Calculated properties

| formula | case | functional | remark | result |
|---|---|---|---|---|
| a-SiO2 (4.1 OH/nm²) | reaction O-H* + Si2H6 → O-SiH2(SiH3)* + H2, 1.45 nm² cell | r2SCAN+rVV10 | this method missed its lab check on barriers; one patch of a glass that a learned potential made; the slab has a lower form | activation energy Ea referenced to the adsorbed state 1.56 eV; apparent barrier (transition state vs. separated reactants) 1.05 eV |
| clean Si(001)-2×1 | reaction C2H4(g) → C2H4* (addition to dangling bonds; one C atom bonds to each site) at neighbouring atoms of two dimers in one row (bare Si and bare Si), 2.36 nm² cell | RPBE//r2SCAN+rVV10 | r2SCAN+rVV10 missed its lab check on barriers; a state with two lone dangling bonds may have a lower, spin-polarized form | Ea (relative to the adsorbed state) 0.09 eV; apparent activation energy (TS relative to the separated reactants) -0.08 eV; energy barrier of the reverse step 1.23 eV |